DFT results

| Compound | Space group | Case | Method | Remark | Result |
|---|---|---|---|---|---|
| ordered Sc<sub>0.875</sub>In<sub>0.125</sub>N | C2/m | -0.5% biaxial strain in the (010) plane | DFT-PBE | - | m<sub>h</sub>* (harmonic average over directions) 0.427 mₑ; strain energy 0.796 meV atom⁻¹; average in-plane normal stress (+ tensile, − compressive) -2.227 GPa |
| ordered K<sub>0.5</sub>Na<sub>0.5</sub>HTe | Pm | +3.6% uniaxial strain along [010], other dimensions held | DFT-PBE | - | m<sub>h</sub>* (harmonic average over directions) 0.671 mₑ; strain energy 0.539 meV atom⁻¹; uniaxial stress (tension positive) 0.232 GPa |
| ScInSe<sub>2</sub> | I4/mcm | - | DFT (LDA) | doubtful: the gap is so narrow that the bands may be inverted | m<sub>h</sub>* (harmonic average over directions) 0.367 mₑ |
| ordered In<sub>1.5</sub>Al<sub>0.5</sub>BN<sub>3</sub> | Cm | at 5 GPa | DFT-PBEsol | - | m<sub>h</sub>* (harmonic average over directions) 0.429 mₑ |